| Compound | Case | Theory | Remark | Relative free energy of TS6 (Si-N scission, 25 °C, isolated reactants = 0) [kJ mol⁻¹] |
|---|---|---|---|---|
| the aqueous cleavage of the Si-N bond of Si(OH)-NH at a corner of the cage Si4(NH)6, whose other corners bear H (a cluster model of silicon nitride) by water (helped by H3PO4) | 3 further explicit waters, etchant at 1 mol/L, associative path | PBE0-D3(BJ)/SMD//B3LYP-D4 | this method missed its lab check; in ωB97M-V/SMD it lies below a neighboring minimum, so is no barrier from that side | -18.2 |